Within r²SCAN, Ga diffusion along the (10-11)[1-210] symmetric tilt grain boundary in hcp Ru (remark: this method missed its lab check) is found to have a segregation energy, E_seg, with respect to the most stable bulk site in Ru (negative for attraction) of -0.59 eV.